Computed values

According to rev-vdW-DF2, the reaction Co(CO)(NO)* → Co(NO)* + CO* on Co/Si-terminated CoSi2(110) (remark: the surface itself rearranges; the saddle is mainly another motion than the bond's breaking) has a Co-C distance in the transition state (breaking bond) of 1.80 Å, a magnitude of the transition state's imaginary frequency (rigid slab) of 81 cm-1, a net Bader charge on the adsorbate in the transition state of -1.86 e and a zero-point correction to the forward barrier of -0.02 eV.